C₂Ge₅Si₅Sn₂ in P1, neutral C monovacancy (V_C) (next to 3 Si and 1 Sn), 28-atom supercell, elemental reference states by PET-OMAD-S (machine-learned potential) -> formation energy -1.23 eV
Ti3Ga5 in Pmmm, neutral Ga vacancy (site 1 of 4), 32-atom cell, Ga-rich by r2SCAN+SOC (remark: doubtful: it includes the strain energy of another functional's geometry) -> formation energy 1.03 eV
In₃Se₄, neutral In monovacancy (V_In) (6-fold site) in a sheet, In-rich limit, 28-atom supercell by SCAN+rVV10 (remark: doubtful: it includes the strain energy of another functional's geometry) -> formation energy 0.75 eV
Co₂GaGe in Fm3̄m, neutral Ge-on-Co antisite defect (Ge_Co), 32-atom supercell, elemental reference states by DFT (r2SCAN) (remark: doubtful) -> formation energy 3.25 eV
Pb₅S₅Se₂Sn₂ in Cm, neutral S monovacancy (V_S) (site 5 of 5), 42-atom supercell, elemental reference states by DFT (PBEsol) -> formation energy 2.06 eV
Ga₆NP₅ in C222, neutral P monovacancy (V_P) (site 2 of 3), 24-atom supercell, elemental reference states by DFT (PBEsol) -> formation energy 2.77 eV
Se₁₀Ti₄Zr in P3̄m1, neutral Se self-interstitial (Seᵢ), 45-atom supercell, elemental reference states by r2SCAN+D3(BJ) -> formation energy 1.75 eV
MgPd₄Sb in C2/m, neutral Pd monovacancy (V_Pd) (next to 3 Mg, 7 Pd and 2 Sb), 36-atom supercell, elemental reference states by TM (remark: doubtful: it includes the strain energy of another functional's geometry) -> formation energy 1.08 eV